1. RuRh2Ta in #123, on the lattice of TaRh2Ni: DFT (LDA) density of states within about 0.2 eV of the Fermi energy 0.709 states/eV per atom, ⟨vF⟩ 5.207 10⁵ m/s